Calculated properties

gas-phase reaction YI3 + H2O → YI2(OH) + HI; transition-state theory on ωB97M(2)//PBE0-D3(BJ) (remark: not checked against measurements; the saddle lies below the separated products; the reactants first form a complex; the barrier from the reactants' complex may be much higher); log10 of the reaction frequency per molecule (s⁻¹) in 100 Pa of co-reactant at 200 °C 4.5; log10 of the reaction frequency per molecule (s⁻¹) in 100 Pa of co-reactant at 300 °C 5.0; log10 of the reaction frequency per molecule (s⁻¹) in 100 Pa of co-reactant at 400 °C 5.2
the gas-phase reaction RuF5 + SiH4 → RuHF4 + SiH3F; transition-state theory on PBE0-D3(BJ) (remark: not checked against measurements; the reactants first form a complex; oxidative addition wasn't searched; at the collision or kT/h limit); log10 of the reaction frequency per molecule (s⁻¹) in 100 Pa of co-reactant at 300 °C 6.8
gas-phase reaction WOBr4 + SiH4 → W(O)HBr3 + SiH3Br; transition-state theory on ωB97M(2)//PBE0-D3(BJ) (remark: not checked against measurements); log10 of the reaction frequency per molecule (s⁻¹) in 100 Pa of co-reactant at 200 °C -5.4; log10 of the reaction frequency per molecule (s⁻¹) in 100 Pa of co-reactant at 300 °C -4.0; log10 of the reaction frequency per molecule (s⁻¹) in 100 Pa of co-reactant at 400 °C -3.0
gas-phase reaction MoCpMe(CO)3 + H2 → MoCpH(CO)3 + CH4; transition-state theory on CCSD(T)//PBE0-D3(BJ) (remark: not checked against measurements; oxidative addition wasn't searched); log10 of the reaction frequency per molecule (s⁻¹) in 100 Pa of co-reactant at 200 °C -17.6; log10 of the reaction frequency per molecule (s⁻¹) in 100 Pa of co-reactant at 300 °C -13.7; log10 of the reaction frequency per molecule (s⁻¹) in 100 Pa of co-reactant at 400 °C -11.0